DFT results

HfV3S5Te3 (P3m1) / SCAN+rVV10 / magnetic moment per atom 0.31 μB/atom
FeRhPd2 (P4/mmm) / v2-sregTM / N(E) within ~0.2 eV of EF 0.775 states/eV per atom / mean magnitude of the group velocity on the Fermi surface 3.784 10⁵ m/s / electron spin polarization in an energy window around EF -7.84 % / largest atomic spin magnetic moment 3.245 μB
Li2HgSiS2Se2 (C2) / HSE06 / volume 22.6 Å^3/atom
Ba2Cu2CoO2Se2 (I4/mmm) / SevenNet-l3i5 (machine-learned potential) / second-order elastic constant C44 24.54 GPa / Poisson's ratio (Voigt–Reuss–Hill average) 0.327 / longitudinal acoustic velocity (polycrystalline average) 3.853 km/s / transverse sound velocity vt of the polycrystalline aggregate 1.954 km/s / Debye temperature ΘD from the average sound velocity 245.4 K
K3AsS4 (potassium thioarsenate) (I-43m) / LDA / electron effective mass 0.61 m0
Al2WO6 (P-31m) / PET-OMat-S+D3(BJ) (machine-learned potential) / softest optical mode frequency at q = 0 (negative if unstable) 265.3 cm^-1
Ni2P (I4/mcm) / PBEsol / formation energy per atom -0.33 eV atom⁻¹; vs expt.: Ni2P (hexagonal, P-62m): formation enthalpy -184.9 kJ/mol (298 K)
Ca2PbCl6 (P-31m), -0.75% biaxial strain parallel to (0001) / rev-vdW-DF2 / calculated band gap 3.97 eV
FeSi (iron monosilicide) (Pm-3m), -0.5% strain applied along the [001] axis / PBEsol / N(E) within ~0.2 eV of EF 0.352 states/eV per atom / strain energy 0.342 meV atom⁻¹ / uniaxial tensile stress (negative in compression) -2.101 GPa
Ti5Ga6 (Cmmm) / PET-MAD-S 1.6 (machine-learned potential) / formation energy per atom -0.46 eV atom⁻¹
CoFe (C2/m) / optB86b-vdW+SOC / N(E) within ~0.2 eV of EF 1.807 states/eV per atom / largest atomic spin magnetic moment 0.424 μB / highest atom-resolved orbital moment mL in absolute value 0.011 μB; vs expt.: CoFe (Pm-3m): ordered moment 2.9 μB (for Fe, ordered alloy, neutron diffraction and magnetometer)
FeCo2B (Pnma) / PBEsol / N(E) within ~0.4 eV of EF 0.951 states/eV per atom / electron spin polarization in an energy window around EF -49.89 % / largest atomic spin magnetic moment 2.269 μB
In2AlGaS4 (C2), under 2 GPa pressure / r2SCAN / calculated band gap 0.50 eV
Ru2PdSi2 (P4/mbm) / PET-OMat-S (machine-learned potential) / softest optical mode frequency at q = 0 (negative if unstable) -39.44 cm^-1
K2InBiI6 (R3) / LDA / volume 42.5 Å^3/atom
Cu2HgTiS4 (I-42m), +2.25% strain applied along the [100] axis / PBEsol (remark: doubtful: the gap is so narrow that the bands may be inverted) / electron effective mass 0.65 m0